First-principles data

SiC (carborundum) (Imm2, no. 44), +3% biaxial strain parallel to (001) by DFT (LDA) → strain energy 30.23 meV atom⁻¹, direction-averaged in-plane stress σ$_{ip}$ (positive for tension) 13.84 GPa